Calculated properties

According to DFT (r2SCAN), Fe3CoPt4Ag4 in No. 25 has a density of states within about 0.4 eV of the Fermi level of 0.597 states/eV per atom, a spin polarisation near the Fermi level of -59.34 % and a largest spin moment on one atom of 3.414 μB.
According to vdW-DF2, TaNbCN in No. 174 has a density of states within about 0.4 eV of the Fermi level of 0.418 states/eV per atom.
At the TPSS level, HfZrNb2O8 in No. 3 (at the lattice parameters of HfZrTi2O8) (remark: doubtful) shows a density of states within about 0.4 eV of the Fermi level of 0.497 states/eV per atom.
At the DFT (r2SCAN) level, TaSi5C3Ge3 in No. 6 shows a density of states within about 0.4 eV of the Fermi level of 0.266 states/eV per atom.
At the rev-vdW-DF2 level, ReMo3Te8 in Imm2 shows a density of states within about 0.4 eV of the Fermi level of 0.240 states/eV per atom.
According to GFN1-xTB (tight binding), NbSSe in P-6m2 (P-6m2 order with 5% unlike pairs) has a density of states within about 0.4 eV of the Fermi level of 1.033 states/eV per atom and an energy relative to the P-6m2 order with 30% unlike pairs of 20.37 meV/atom.
According to DFT (LDA), WMo2SnSe8 in No. 187 has a density of states within about 0.4 eV of the Fermi level of 0.189 states/eV per atom.
At the DFT-PBE level, MnNi in No. 123 (at the lattice parameters of MnPd) shows a density of states within about 0.4 eV of the Fermi level of 0.807 states/eV per atom and a largest spin moment on one atom of 3.747 μB.
According to DFT (r2SCAN), Th5Sb3 in P63/mcm (on the lattice of Th5Bi3) has a density of states within about 0.4 eV of the Fermi level of 1.013 states/eV per atom.
At the DFT-PBE level, Mo3ReS5Se3 in P3m1 (+1.6% biaxial strain in the (0001) plane) shows a density of states within about 0.4 eV of the Fermi level of 0.235 states/eV per atom, a spin polarisation near the Fermi level of 18.41 % and a largest spin moment on one atom of 0.426 μB.
According to optB88-vdW, WReSe4 in P21/m (at 2 GPa) has a density of states within about 0.4 eV of the Fermi level of 0.330 states/eV per atom.
According to DFT-PBE, Ta3CN2 in No. 38 (uniaxial [010] strain of +2.25%) has a density of states within about 0.4 eV of the Fermi level of 0.229 states/eV per atom, an energy relative to the unstrained cell of 7.275 meV/atom and a uniaxial stress, positive in tension of 8.860 GPa.
At the PBE+D3(BJ) level, La2Ag3Cu3Al4 in No. 38 (+1.6% [010] uniaxial strain, lateral dimensions fixed) shows a density of states within about 0.4 eV of the Fermi level of 0.441 states/eV per atom.
At the DFT (r2SCAN) level, MoC (molybdenum monocarbide) in No. 156 ((0001)-plane biaxial strain: +1.5%) (remark: doubtful: the average over energy may be far from the value at the Fermi level itself, and can even change the other way) shows a density of states within about 0.4 eV of the Fermi level of 0.412 states/eV per atom.
At the DFT-PBEsol level, Hf3Co4Ni2Si6 in No. 22 shows a density of states within about 0.4 eV of the Fermi level of 0.629 states/eV per atom.
According to DFT-PBE, CrTi2TaC4 in No. 65 (+2% [001] uniaxial strain, lateral dimensions fixed) has a density of states within about 0.4 eV of the Fermi level of 0.310 states/eV per atom, a largest spin moment on one atom of 1.600 μB, an energy relative to the unstrained cell of 5.749 meV/atom and a uniaxial stress, positive in tension of 9.920 GPa.
According to DFT-PBE, Co3NiSi8 in No. 166 (uniaxial [1-100] strain of -1%) has a density of states within about 0.4 eV of the Fermi level of 0.276 states/eV per atom, an energy relative to the unstrained cell of 0.805 meV/atom and a uniaxial stress, positive in tension of -1.948 GPa.
At the PBE+D3(BJ) level, MoReSn2S8 in No. 156 (uniaxial [11-20] strain of -2.4%) shows a density of states within about 0.4 eV of the Fermi level of 0.232 states/eV per atom, an energy relative to the unstrained cell of 4.436 meV/atom and a uniaxial stress, positive in tension of -3.188 GPa.
According to DFT-PBEsol, CoNi in No. 166 has a density of states within about 0.4 eV of the Fermi level of 1.192 states/eV per atom, a spin polarisation near the Fermi level of -66.05 % and a largest spin moment on one atom of 1.610 μB. Experimentally, CoNi (Fm-3m) has an ordered moment of 1.8 μB (for Co, neutron diffraction).
According to DFT (r2SCAN), Hf3Ti2MoN6 in No. 6 ((010)-plane biaxial strain: -1.6%) has a density of states within about 0.4 eV of the Fermi level of 0.371 states/eV per atom and a mean in-plane stress, positive in tension of -9.136 GPa.
According to DFT-PBEsol, MnFe2CoNi8 in No. 12 (+2% [100] uniaxial strain, lateral dimensions fixed) has a density of states within about 0.4 eV of the Fermi level of 0.899 states/eV per atom, a spin polarisation near the Fermi level of -38.57 % and a largest spin moment on one atom of 3.145 μB.
At the MS2 level, ZrW3O8 in No. 1 shows a density of states within about 0.4 eV of the Fermi level of 0.397 states/eV per atom.
At the PBE+D3(BJ) level, WVS4 in No. 164 ((0001)-plane biaxial strain: -1%) shows a density of states within about 0.4 eV of the Fermi level of 0.291 states/eV per atom, a spin polarisation near the Fermi level of -15.28 %, a largest spin moment on one atom of 0.675 μB, an energy relative to the unstrained cell of 3.093 meV/atom and a mean in-plane stress, positive in tension of -2.737 GPa.
According to DFT-PBEsol, Cu3In5Sn3Sb in No. 38 (at the lattice parameters of Au3In5Sn3Sb) has a density of states within about 0.4 eV of the Fermi level of 0.446 states/eV per atom.
At the DFT-PBE level, TaNbC in P3m1 (-3% uniaxial strain along [0001]) shows a density of states within about 0.4 eV of the Fermi level of 0.406 states/eV per atom, an energy relative to the unstrained cell of 16.94 meV/atom and a uniaxial stress, positive in tension of -12.62 GPa.
At the rev-vdW-DF2 level, ZnMn2Te4 in Fd-3m (+1.6% biaxial strain in the (110) plane) shows a density of states within about 0.4 eV of the Fermi level of 0.525 states/eV per atom, a spin polarisation near the Fermi level of 33.62 % and a largest spin moment on one atom of 3.758 μB.
According to rSCAN, MnAu in No. 12 ((100)-plane biaxial strain: -1.5%) has a density of states within about 0.4 eV of the Fermi level of 0.497 states/eV per atom and a largest spin moment on one atom of 3.958 μB. When unstrained MnAu (CsCl type, tetragonally distorted at room temperature, P4/mmm) is measured, the ordered moment is 4.6 μB (for Mn, extrapolated to 0 K).
According to DFT (r2SCAN), WMo2N3 in No. 194 has a density of states within about 0.4 eV of the Fermi level of 0.455 states/eV per atom and an energy relative to the P-6m2 order of -2.648 meV/atom.
According to PBE+D3(BJ), TiMoTe4 in No. 11 (+3% biaxial strain in (001), no Poisson relaxation) has a density of states within about 0.4 eV of the Fermi level of 0.480 states/eV per atom, an energy relative to the unstrained cell of 17.64 meV/atom and a mean in-plane stress, positive in tension of 3.749 GPa.
At the MS2 level, Ta4BC in No. 125 shows a density of states within about 0.4 eV of the Fermi level of 0.425 states/eV per atom.
At the revPBE level, ZrB12 in Fm-3m shows a density of states within about 0.4 eV of the Fermi level of 0.099 states/eV per atom.
At the DFT (LDA) level, TaW3S8 in No. 25 ((010)-plane biaxial strain: +1%) shows a density of states within about 0.4 eV of the Fermi level of 0.211 states/eV per atom.